First-principles data

We ran harmonic transition-state theory on RPBE//rev-vdW-DF2 on the reaction Ta(HBr)(NH2)Br3* → Ta(NH2)Br3* + HBr* on N-terminated ε-TaN(10-11) (remark: no saddle was found on the path) and found that its log10(k_1/s⁻¹), forward step, T = 200 °C is 13.0, its log10(k_1/s⁻¹), forward step, T = 300 °C is 13.1, its log10(k_1/s⁻¹), forward step, T = 400 °C is 13.1 and its log10 of the reverse rate constant in s⁻¹ at 300 °C, per site at unit coverages is 7.7.

We ran rev-vdW-DF2 on NiSi(110) surface in Pnma (outer planes as cut: Ni2/Si/Si/Ni at depths of 0.0/0.5/0.9/1.4 Å, axes: 5.2 × 3.4 × 5.6 Å) (remark: not checked against measurements) and found that its γ_surf (at mid-range chemical potentials) is 2.36 J/m2, its γ_surf (Si-poor limit) is 2.27 J/m2 and its γ_surf (Si-rich limit) is 2.44 J/m2.

When a Ga atom (neighbours O at 1.88, 1.89, 1.93 and 1.94 Å; H at 1.96 Å; nearest metal Ga at 2.93 Å; 1.96 Å from the defect) at an O vacancy holding two H (charge +1; as H2; the missing O was bonded to 3 Ga; nearest metals Ga at 2.2 Å, Ga at 2.2 Å, Ga at 2.5 Å, In at 3.5 Å and Ga at 3.7 Å) in amorphous In-Ga-O with In:Ga = 1:5 is calculated with r2SCAN meta-GGA (remark: not checked against measurements; a learned potential made the glass; it may ionize in a larger cell; this method's Ga and In couplings were 30 to 70% too small in two measured radicals; the isotropic part lacks core polarization; this form is never the stable one in HSE06), the ⁶⁹Ga Fermi-contact hyperfine constant is 923 MHz, the ⁶⁹Ga hyperfine tensor principal component with the smallest absolute value is 887 MHz, the ⁶⁹Ga HFC tensor principal value of intermediate magnitude is 890 MHz and the largest-magnitude ⁶⁹Ga A-tensor principal component is 993 MHz.

When a junction of two fcc Rh(111) electrodes with 14.2 O atoms per nm² between them (sequence given from the bottom, parallel close-packed rows, twinned leads) is calculated with LAK + Landauer transport (remark: the same calculation in r2SCAN missed its lab check on sharp joins of pure metals; an idealized interface; a lower structure may exist), the area-specific resistance is 0.763 fΩ m², the mean electron reflection probability is 62.8 % and the ballistic Landauer conductance per unit area is 0.8234 ×10¹⁵ S/m².

When the reaction Si-O + NH3 → Si-NH2 + H-O of one molecule with one Si-O bond in porous methylated silica glass (SiCOH) containing two CH3 groups per three Si (modeled by Si27C18O45H54) (single typical site: bond length 1.62 Å, Si under attack with 3 O and 1 C neighbors, departing O with 2 Si neighbors and a bond angle of 152°) is calculated with PBE0-D3(BJ) on r²SCAN+rVV10 geometries (remark: the glass is a bond-switching model), the computed zone-centre energy gap of the cell prior to the molecule's arrival is 7.77 eV, the computed Γ-point electronic gap of the cell in the initial state (molecule in place, not yet reacted) is 6.59 eV, the computed supercell bandgap at the Γ point in the transition state is 6.87 eV and the computed E_g(Γ) of the product cell is 7.19 eV.

We ran PBEsol + transition-state theory with r²SCAN vibrations on LuSi in Cmcm (off-stoichiometric, +0.2 at.% Lu) (remark: the same calculation in r2SCAN missed its lab check on diffusion in compounds; a lower path may exist) and found that its E_a(Lu, ∥ c, 300 °C) for net transport, non-tracer is 2.22 eV, its log₁₀ of the c-axis Lu diffusivity for net mass transport (not the tracer diffusivity) in cm²/s at 100 °C is -33.9, its log₁₀ of the c-axis Lu diffusivity for net mass transport (not the tracer diffusivity) in cm²/s at 300 °C is -23.4 and its log₁₀ of the c-axis Lu diffusivity for net mass transport (not the tracer diffusivity) in cm²/s at 400 °C is -20.5.

We ran r²SCAN+rVV10 on the reaction OH* + MeSO3H → O3SMe* + H2O (surface group's replacement) on hydroxylated bixbyite In2O3(111) with 3.4 bridging OH/nm² (1.78 nm² surface cell) (remark: the product isn't quite the equation's) and found that its zero-point energy correction to the reaction energy from the separated reactants to the separated products is -0.06 eV.

When the gas-phase dissociative electron attachment e⁻ + AlMe(SiH3) → AlMe + SiH3⁻ is calculated with r²SCAN-D4//ωB97X-D3(BJ) (remark: not checked against measurements), the 0 K thermochemical threshold energy is 0.36 eV.

When the reaction Si-O + H2O → Si-OH + H-O of one molecule with one Si-O bond in densified amorphous SiO2 (at one 1.62 Å bond picked for a low transition state, with the attacked Si bonded to 4 O, and the leaving O to 2 Si at an angle of 138° to the bond) is calculated with r²SCAN on r²SCAN+rVV10 geometries (remark: barely checked against measurements; the glass is a bond-switching model; probably about 0.2 eV too low, to judge by coupled cluster on molecules), the E_TS (vs. free gas + empty glass) is 0.48 eV and the ΔE‡ relative to the molecule's lowest minimum beside the bond is 0.76 eV.

We ran RPBE on an O vacancy near the interface of amorphous Al2O3 on amorphous InGa3Zn2O8 (1.2 Å into the amorphous Al2O3 from interface 1, total charge 0, reaction: the O vacancy + H2 → 2 H on its cations) (remark: one path at one site in one model; not checked against measurements) and found that its initial-state energy relative to the isolated neutral site and gas-phase H2 is 1.03 eV and its energy of the transition state with respect to the neutral site plus free H2 is 1.63 eV.

When wurtzite Al0.75Sc0.25N with Zn on 6.25% of the cation sites and compensating vacancies on 2.08% of the N sites (σ = 0, single SQS configuration, Al33Sc12Zn3N47) is calculated with r²SCAN+rVV10, the effective CN of N is 3.8 and the mean bond distance of N to its bonded neighbours is 1.931 Å.

We ran DFT-LDA on dysprosium-doped HfO2 in the polar Pca2_1 phase, Dy on 12.5% of cation sites with compensating V_O on 3.12% of O sites (σ = 0, single SQS configuration, Hf28Dy4O62) (remark: not checked against measurements) and found that its a-axis length is 5.191 Å, its cell length b is 5.018 Å and its unit-cell dimension along the c axis is 5.063 Å.